When C6H8B2Te4 (space group P-1) (at 1 GPa) is calculated with HSE06+D3, the computed band gap is 2.1 eV. When Ni4Sc3Zn2 (space group No. 12) (on the lattice of Sc3Pd4Zn2) is calculated with HISS+SOC, the computed band gap is 0.0 eV.